{"formula": "Ca5TaN4F2", "sg": "Amm2", "xc": "HSE", "calculated band gap [eV]": 1.04}
{"formula": "Cs3AuCl", "sg": "P21/m", "xc": "r2SCAN+rVV10", "calculated band gap [eV]": 0.00}